First-principles data

Task: estimate the r²SCAN + transition-state theory result for interstitial H in amorphous InGaZnO4 (mean over samples) (remark: a learned potential made the glass; the activation energy is too high, to judge by measurements).
Answer: activation energy of diffusion for the defect in the +1 charge state, 100–400 °C 1.23 eV